Simulation summary

When Au₇ZnAl₂ (No. 139) is calculated with r²SCAN, the NN Au–Al separation is 2.59 angstrom, the distance between nearest gold atoms is 2.84 angstrom and the NN Au–Zn separation is 2.84 angstrom. We ran r²SCAN on PuHSe (P-6m2) and found that its color coordinate L* is 56, its a* coordinate in CIELAB color space is -1, its CIELAB b* is -6 and its C* is 6.